First-principles data

| Formula | Space group | Case | Functional | 50% quantile of the κL-weighted phonon frequency distribution [cm^-1] | 90% quantile of the κL-weighted phonon frequency distribution [cm^-1] |
|---|---|---|---|---|---|
| MgZrO3 (magnesium zirconate) | R3c | at a temperature of 300 K | r2SCAN | 77 | 182 |
| SrCu2(BO3)2 | I-42m | at 300 K | r2SCAN | 115 | 412 |
| Ga2Si2O7 | P2_1/c | at a temperature of 300 K | r2SCAN | 66 | 165 |
| CsGdHgSe3 | Cmcm | at a temperature of 300 K | r2SCAN+rVV10 | 29 | 81 |